{"compound": "[Ni(NH₃)₄(H₂O)₂]²⁺(aq)", "system": "six-coordinate octahedral, total spin 1", "method": "ωB97M-V/SMD//B3LYP-D4 with 12 explicit outer waters", "net intrinsic atomic orbital charge of the outer-sphere water molecules [e]": 0.26}
{"compound": "[MoO₃(C₂H₄NO₂)(C₂H₅NO₂)]- (solvent: water)", "system": "octahedral, singlet, ligand bound by 1 amine N and 2 carboxyl O, protonated at amine N; ligand, in any protonation state: glycinate", "method": "ωB97M-V/SMD//B3LYP-D4 with 12 explicit outer waters", "net intrinsic atomic orbital charge of the outer-sphere water molecules [e]": -0.35}
{"compound": "[YF(OH)(H₂O)₆]+ (solvent: water)", "system": "dodecahedral, S = 0", "method": "ωB97M-V/SMD//B3LYP-D4 with 12 explicit outer waters", "net intrinsic atomic orbital charge of the outer-sphere water molecules [e]": 0.23}
{"compound": "[MoCl₅(H₂O)] (solvent: water)", "system": "octahedral coordination, spin doublet", "method": "ωB97M-V/SMD//B3LYP-D4 with 12 explicit outer waters", "remark": "a species often fell apart among outer waters", "net intrinsic atomic orbital charge of the outer-sphere water molecules [e]": 0.28}
{"compound": "[LaF₅(OH)]³⁻(aq)", "system": "octahedral coordination, spin singlet", "method": "ωB97M-V/SMD//B3LYP-D4 with 12 explicit outer waters", "net intrinsic atomic orbital charge of the outer-sphere water molecules [e]": -0.89}
{"compound": "[Ru(C₂H₆O₇P₂)(H₂O)₄]+ (solvent: water)", "system": "octahedral, doublet, ligand bound by 2 phosphoryl O, protonated at alcohol O and phosphoryl O ×2; ligand, in any protonation state: 1-hydroxyethane-1,1-diphosphonate", "method": "ωB97M-V/SMD//B3LYP-D4 with 12 explicit outer waters", "net intrinsic atomic orbital charge of the outer-sphere water molecules [e]": 0.60}
{"compound": "aqueous [Ru(C4H4O5)(H2O)4]⁺", "system": "octahedral, doublet, ligand bound by 1 alcohol O and 1 carboxyl O, protonated at carboxyl O; ligand, in any protonation state: L-malate", "method": "ωB97M-V/SMD//B3LYP-D4 with 12 explicit outer waters", "net intrinsic atomic orbital charge of the outer-sphere water molecules [e]": 0.44}
{"compound": "[Y(H₃SiO₄)(H₂O)₇]²⁺(aq)", "system": "dodecahedral, singlet, ligand bound by 1 O, protonated at O ×3; ligand, in any protonation state: silicate", "method": "ωB97M-V/SMD//B3LYP-D4 with 12 explicit outer waters", "net intrinsic atomic orbital charge of the outer-sphere water molecules [e]": 0.52}
{"compound": "[MoCl₅(H₂O)]- (solvent: water)", "system": "six-coordinate octahedral, total spin 1", "method": "ωB97M-V/SMD//B3LYP-D4 with 12 explicit outer waters", "net intrinsic atomic orbital charge of the outer-sphere water molecules [e]": 0.04}
{"compound": "[Ni(C₃H₃NS)(H₂O)₅]²⁺(aq)", "system": "octahedral, triplet, ligand bound by 1 ring N; ligand, in any protonation state: thiazole", "method": "ωB97M-V/SMD//B3LYP-D4 with 12 explicit outer waters", "net intrinsic atomic orbital charge of the outer-sphere water molecules [e]": 0.50}
{"compound": "aqueous [MoF3(H2O)3]", "system": "octahedral, quartet", "method": "ωB97M-V/SMD//B3LYP-D4 with 12 explicit outer waters", "net intrinsic atomic orbital charge of the outer-sphere water molecules [e]": 0.22}
{"compound": "[SiF₂(OH)₂(H₂O)] (solvent: water)", "system": "trig. bipyramidal, 2S + 1 = 1", "method": "ωB97M-V/SMD//B3LYP-D4 with 12 explicit outer waters", "net intrinsic atomic orbital charge of the outer-sphere water molecules [e]": 0.19}